Computed values

PBE gives MgZr2TiBi2 in Immm, No. 71 ((001) plane strained biaxially by +1%) a lattice constant a of 4.211 Å, a cell parameter along the b axis of 4.491 Å, a unit-cell parameter c of 14.82 Å, a calculated density of 7.967 g/cc, an average distance from each atom to its closest neighbor of 3.003 Å and a d_min(Ti–first shell) of 3.078 Å. PBEsol predicts that TaOTe in Pmn2_1, No. 31 has a lattice constant a of 3.548 Å, a cell parameter along the b axis of 5.335 Å, a unit-cell parameter c of 5.592 Å, a calculated density of 10.18 g/cc, an average distance from each atom to its closest neighbor of 2.292 Å and a d_min(O–first shell) of 2.047 Å. LDA gives NbW2C2N in P3m1 a lattice constant a of 2.902 Å, a unit-cell parameter c of 8.499 Å, a calculated density of 13.35 g/cc, an average distance from each atom to its closest neighbor of 2.173 Å, a d_min(N–first shell) of 2.162 Å and a maximum first-shell bond length around nitrogen of 2.244 Å. PBE predicts that LiNbO3-type LiTaO3 (+0.75% strain applied along the [11-20] axis) has a lattice constant a of 5.197 Å, a unit-cell parameter c of 13.90 Å, a calculated density of 7.199 g/cc, an average distance from each atom to its closest neighbor of 1.953 Å, a d_min(Ta–first shell) of 1.921 Å and a maximum first-shell bond length around tantalum of 2.098 Å. Experimentally, unstrained LiTaO3 (R3c) has a = 5.154, c = 13.781 Å (single crystal, 298 K, congruent composition). Experimentally, unstrained LiTaO3 (trigonal, R3c) has a density of 7.45 g/cm³ (single crystal, 298 K).